Calculated properties

1. clean GaN(10-10), ordered monolayer of the amine C8H19N (R-NH2 → RNH2*, R = octyl), packing density 4.06 molecules/nm², 2 per supercell: rev-vdW-DF2 (remark: this kind of calculation missed its lab check; such changes were mostly too negative; protons moved, so the layer isn't quite the equation's product) change in work function after coating, taken as the vacuum-level step with band bending neglected -1.58 eV
2. bilayer of GaSe-type Ga2SSe (Se-Ga-Ga-S from the bottom) on ZrS2 with its upper layer shifted 7/12 of the cell's long diagonal from AbC CaaC stacking, letters from the bottom, anions uppercase, strained to a common lattice, AbC AbbA reached at 1/3: r2SCAN+rVV10 (remark: not checked against measurements) energy relative to AbC AbbA stacking 16.45 meV per unit cell, distance from the top atomic plane of the lower layer to the bottom atomic plane of the upper layer 3.255 angstrom, potential step ΔV (upper minus lower vacuum) -151.3 mV
3. initially bare Rh(111), after adsorbing 5.4 Br per nm², reaction HBr(g) → Br(surface) + 1/2 H2(g), 0.75 nm² cell: rev-vdW-DF2//r2SCAN+rVV10 (remark: r2SCAN+rVV10 missed its lab check; r2SCAN+rVV10's magnetism here may be an artefact) avg. reaction energy, zero to current coverage -1.64 eV
4. alpha-Al2O3 (R-3c), Cl on O's site next to Ga on Al's site, charge -1, atom: Al with 5 O at 1.80 to 2.01 Å and 1 Cl at 2.16 Å, 2.2 Å from the defect: r²SCAN net Bader charge on Al in the ground state 2.50 e, defect-induced change in the Bader charge on aluminum -0.02 e
5. β-Si3N4(0001) with 6.0 NH2 and 6.0 NH per nm² after 4.0 NH2 per nm² were exchanged for F, one impact of a neutral 50 eV Ar atom, incident along the normal, aimed at a point 0.1 Å from the highest Si atom, on a line that passes 0.54 Å from H 0.8 Å above the top and 0.95 Å from N at the top, slab at 0 K, at the moment of the greatest force on the projectile: r²SCAN (remark: not checked against measurements; one trajectory, not a mean) system potential energy measured from that of the unperturbed target and the free projectile 22.80 eV
6. reaction Pt(CH3)2(CO)2* → Pt(CH3)(CO)2* + CH3* on Si-terminated PtSi(011) (axes b < a < c) precovered with 2.5 H per nm², periodic surface cell of 1.58 square nanometres: harmonic transition-state theory on rev-vdW-DF2 (remark: this method missed its lab check on clean surfaces' barriers; it may split as it lands; may be too fast, as any rise to the separated fragments isn't counted) log10 k_f(200 °C) in s⁻¹ 10.6, log10 k_f(300 °C) in s⁻¹ 10.8, log10 k_f(400 °C) in s⁻¹ 11.0
7. ABC-type thermal ALD process EtCpRu(DMPD) → O3 → H2 for Ru on Ru(10-15), doses: 10 Pa for 2 s then 100 Pa for 10 s then 100 Pa for 10 s, with 5 s purges, dmpd: 2,4-dimethylpentadienyl: a mean-field microkinetic model on RPBE//rev-vdW-DF2 (worse than guessing on published processes) (remark: this model missed its lab check; every site acts as a step edge in the model; the precursor already loosens a ligand as it lands; the model has no sink for the precursor's carbon, so any that stays limits growth; etching; that may be false, as this functional puts deposition too far uphill; etching may be this functional's error) net per-cycle Ru growth at 300 °C -170 atoms/nm²
8. zincblende ZnS(110) surface with one H2S adsorbed per surface Zn atom and 1/3 of the molecules dissociated to SH + H, band of the S-H stretch of weakly hydrogen-bonded SH2 bonded to Zn (the lower in wavenumber of 2 such; one mode per cell) at the reacting site before the step S-H* + MoO2Cl2 → S-MoO2Cl* + HCl, slab model with a cell area of 1.2 nm²: r2SCAN+rVV10 (remark: not checked against measurements) infrared band strength per cell for out-of-plane polarisation 1.4 km/mol